Calculated properties

BN [F-43m], Si on B's site next to Si on B's site, charge +1, spin 1/2, about C2v symmetry by DFT-HSE06 => total spin population on the B atoms 0.23 electrons, total spin population on the N atoms 0.34 electrons, total spin population on the Si atoms 0.43 electrons
GaN, F-B pair (Fᵢ–B_Ga), charge 0, spin 1/2, about Cs symmetry by r²SCAN on HSE06 geometries => total spin population on the B atoms 0.01 electrons, total spin population on the F atoms 0.06 electrons, total spin population on the Ga atoms 0.00 electrons, total spin population on the N atoms 0.92 electrons
4H-SiC, C-B pair (C_Si–B_Si), 4H polytype, charge 0, spin 1/2, on the quasi-cubic site of Si and the quasi-cubic site of Si, about C1 symmetry by DD-PBE0 on HSE06 geometries => total spin population on the B atoms 0.02 electrons, total spin population on the C atoms 0.91 electrons, total spin population on the Si atoms 0.07 electrons
cubic C [Fd3̄m, No. 227], Sn-B pair (Sn_C–B_C), charge 0, spin 1/2, about C3v symmetry by DFT-HSE06 => total spin population on the B atoms 0.36 electrons, total spin population on the C atoms 0.48 electrons, total spin population on the Sn atoms 0.16 electrons